* amorphous In-Ga-Zn oxide (In:Ga:Zn = 1:2:1), Zn atom (bonded to 4 O; 2.88 Å from the defect) at interstitial H (charge -1; as a hydroxyl; nearest metals Zn at 2.3 Å, Ga at 2.4 Å, Zn at 2.9 Å, In at 2.9 Å and Ga at 3.0 Å): r²SCAN (remark: such values missed their lab check; a learned potential made the glass; metals trap two of the electrons, and in HSE06 such forms are almost never as stable as charge +1; includes a lasting rearrangement of the glass) ⁶⁷Zn quadrupolar coupling constant C_Q 25.2 MHz, EFG asymmetry parameter η 0.48
* 180° domain wall on (010) in ferroelectric orthorhombic Pca2_1 ZrO2 with La substituted for Zr at the wall, Pbca-like wall, tetragonal mode reversed, polar layers in registry, charge state -1, defect at (0, 0, 0) in the nonpolar parent cell, one defect per 54 Å² of wall, wall motion with O passing through the cation plane: PBEsol on r2SCAN+rVV10 geometries (remark: not checked against measurements) pristine-wall migration barrier for the same area of wall 0.650 eV
* chlorine abstraction from adsorbed Al(N(CH3)2)2Cl by the aluminum/cobalt-terminated (110) face of CoAl to leave Al(N(CH3)2)2 and Cl on the surface: RPBE//rev-vdW-DF2 (remark: the barrier may be far too high, as the path may not begin at the reactant's lowest pose) barrier height from the adsorbed reactant to the transition state 0.29 eV, E_TS relative to the gas-phase reactant -0.69 eV
* the coincidence interface of Cu(111) with Mo(110), matched at 10:8 surface cells, rotated by 5.3°, Mo strained by 0.3% and -1.7%: GGA-PBEsol (remark: the same calculation in r2SCAN missed its lab check; an idealized interface) W_adh 3.83 J/m²
* Pt (Fm-3m, no. 225), [110] tensile deformation with full transverse and shear relaxation: r²SCAN (remark: not checked against measurements; a lower, probably false magnetic state was set aside; sensitive to the electronic smearing) engineering strain corresponding to the ideal tensile strength 3.0 %
* interstitial H near the interface of SiO2 with the polar 4H-SiC faces, (0001) and (000-1), 1.2 Å into the amorphous SiO2 from interface 1, the Si face, (0001), of 4H-SiC against SiO2, bonded to 1 C at charge +2, bonded to 1 Si at charge -1: HISS (remark: one site in one model; includes a wider rearrangement of the stack; the same calculation in HSE06 missed its lab check) effective correlation energy U_eff at charge state +1 1.92 eV, effective correlation energy U_eff at charge state 0 1.30 eV
* gas-phase reaction [AlMe2(NH2)]2 → 2 AlMe2(NH2): ωB97M-V//PBE0-D3(BJ) (remark: not checked against measurements) ΔH_298K of dissociation 231.3 kJ mol⁻¹, Gibbs free energy of reaction at 298 K and 1 bar 170 kJ mol⁻¹, Gibbs free energy of reaction at 500 K and 1 bar 129 kJ mol⁻¹, Gibbs free energy of reaction at 700 K and 1 bar 89 kJ mol⁻¹
* freestanding ZrO2 membrane with (111) faces and 5 cation layers, derived from the monoclinic P21/c polymorph, surface loading of 1 NH3 for every 49 Å² of each face: one-shot HSE06 on r2SCAN+rVV10 orbitals and geometries (remark: not checked against measurements) surface energy (mean of both faces, relative to the crystal and free NH3 at 0 K) 0.84 J/m², energy with respect to the bulk monoclinic (P21/c) phase and isolated NH3 at 0 K 259.1 meV per cation, [E(slab + n NH3) − E(bare slab) − n E(NH3)]/n -1.240 eV
* V_O near the SiO2/Si(110) interface, d = 0.6 Å into a-SiO2 from interface 2, 2 Si nearest neighbors, E_F − E_V(Si) = 0, O2-molecule chemical potential: HSE (remark: one site in one model; not checked against measurements) formation energy (q = +1) 6.97 eV, formation energy (q = 0) 4.43 eV
* amorphous InGaZnO4, H atom (neighbours Ga at 1.83 Å (which has 5 O), In at 1.88 Å (4 O); nearest O at 2.54 and 2.57 Å) at interstitial H (charge -1; as H on metal; nearest metals Ga at 1.8 Å, In at 1.9 Å, Ga at 2.7 Å, Zn at 3.0 Å and In at 3.1 Å): r²SCAN (remark: such values missed their lab check, which had only other elements; a learned potential made the glass; usually not the lowest form at this charge) C_Q(²H) 0.055 MHz, EFG asymmetry parameter η 0.29
* MoSi2, (2 2 -1) surface, C11b structure, unreconstructed, vicinal to (110), second lowest-energy edge termination in PBEsol at midway chemical potentials, whose least coordinated atom is Si with 5 neighbours, stoichiometric: r2SCAN+rVV10 on rescaled PBEsol geometries (remark: not checked against measurements) surface energy 2.71 J/m²
* gaseous SiHBr2I, name: dibromoiodosilane: ωB97X-D3(BJ) r(Si-H) 1.468 Å, centre-to-ligand Si–Br distance 2.192 Å, r(Si-I) 2.396 Å, angle between two Si–Br bonds 109 °, Br–Si–H angle 109 °, Br–Si–I angle 110 °
* low quartz (SiO2), silicon-site arsenic: G0W0 from r2SCAN + r2SCAN relaxation energies (remark: a charge may not be stable; the host's gap may be too narrow; not converged with the cell's size; not checked against measurements) (+/0) level relative to the valence band maximum 5.56 eV, (0/-) level relative to the valence band maximum 5.43 eV
* PdSi (Pnma, no. 62), V_Pd-V_Si divacancy: RPBE (remark: the same calculation in r2SCAN missed its lab check on diffusion in compounds) effective defect formation energy in the stoichiometric compound at 300 °C 1.37 eV
* Ti-substituted Pca2₁ HfO2, 12.5% of cation sites, biaxially strained (+2%) (111) film, one Hf28Ti4O64 special quasi-random supercell, monodomain state, direction 1 the long axis and direction 3 the polar axis, with P measured from fluorite: r2SCAN+rVV10 (remark: not checked against measurements) e33 -3.50 C m⁻², e31 -6.48 C m⁻², e32 -3.81 C m⁻², e15 -1.02 C m⁻², e24 0.52 C m⁻²
* Ru (P63/mmc, no. 194), randomly distributed C interstitials, concentration of 12.0 per 100 host sites: GGA-PBEsol shortest C–C distance 2.62 Å, d_min(C–Ru) 1.94 Å, shortest Ru–Ru distance 2.51 Å
* the reaction CH3O* → HCHO* + H* on Si/Ti-terminated C54-TiSi2(131) (axes a < b < c): harmonic transition-state theory on r2SCAN+rVV10//rev-vdW-DF2 (remark: the same calculation in rev-vdW-DF2 missed its lab check on barriers; the surface itself rearranges; the barrier may be too low, as DFT didn't follow the whole path) decadic logarithm of the forward rate coefficient in s⁻¹ at 200 °C -2.1, decadic logarithm of the forward rate coefficient in s⁻¹ at 300 °C 0.2, decadic logarithm of the forward rate coefficient in s⁻¹ at 400 °C 1.8, log10(k_rev/s⁻¹) at 300 °C, per site at unit coverages 4.9
* gas-phase ion-pair formation e⁻ + Al(NEtMe2) → Al⁻ + NEtMe2⁺ + e⁻: r2SCAN-D4//ωB97X-D3(BJ) (remark: not checked against measurements) thermochemical threshold at 0 K 7.46 eV
* S substituting for Si at the Σ3 (112)[1-10] symmetric tilt grain boundary in fluorite CoSi2, one solute atom per 1.04 nm²: r²SCAN (remark: not checked against measurements; may not be fully relaxed; the fracture surfaces are metastable) Rice-Wang change in work of separation per solute atom, solute at its most stable site on either fracture surface (negative if embrittling) -1.77 eV, segregation-induced change in ideal work of fracture per unit area, solute at its most stable site on either fracture surface -0.27 J/m², surface segregation energy from a substitutional site in bulk CoSi2, solute at its most stable site on either fracture surface (negative if bound) -1.99 eV
* Ni2Al3 (P-3m1, no. 164), fluorine displaced off-center from the aluminum lattice site, aluminum site, Wyckoff 1a: GGA-PBEsol (remark: not checked against measurements) formation energy relative to the most stable F site in the extreme Ni-rich limit, where a native defect has zero formation energy 2.63 eV, formation energy relative to the most stable F site in the extreme Al-rich limit, where a native defect has zero formation energy 4.16 eV, formation energy relative to the most stable F site, at the midpoint of the chemical potential range 3.39 eV
* B20 CoSi (P213), Ge on Si's site: r²SCAN (remark: a doubtful electronic state; not checked against measurements) P_min, lowest principal value of the elastic dipole tensor P_ij (P > 0 for expansion) 4.0 eV, second-largest principal component of the elastic dipole tensor (positive if the defect expands the lattice) 4.0 eV, maximum eigenvalue of the elastic dipole tensor P_ij (positive = expansive) 4.9 eV
* gaseous diethylselenium (SeEt2), Se atom (bonded to 2 C), single molecule in vacuum: r2SCAN on r2SCAN+rVV10 geometries ground-state q_Bader(Se) 0.10 e, Bader charge on Se in the core-hole state, including the charge of the hole 0.26 e
* 4H-SiC (P63mc), Mo on Si's site, 4H polytype, quasi-cubic (k) Si site, neutral, 2 unpaired electrons, 1e20 defects/cm³, averaged over directions: PBEsol (partly with r2SCAN force constants) + T-matrix and Boltzmann transport (remark: the same calculation in r2SCAN missed its lab check; leaves out scattering by the defect's spin or reorientation; from a small supercell, whose images affect the defect strongly) κ_L reduction at 300 K 63 %, Δ(1/κ) at 300 K 4.0 m K/kW
* hydroxylated monoclinic HfO2(-111), with 2.3 terminal OH and 2.3 bridging OH per nm², F atom (in ClF, which has no bond to the surface; bonded to Cl; accepting an H bond from O) of reacted ClF3 (split into ClF2 (on Hf) and F (on Hf)), coverage 0.76 per nm²: r2SCAN+rVV10 (remark: other products may be lower) fluorine–chlorine bond length 1.70 Å, H-to-acceptor distance in the hydrogen bond received from oxygen 2.10 Å, height h above the top non-H atom of the adsorbate-free slab 2.0 Å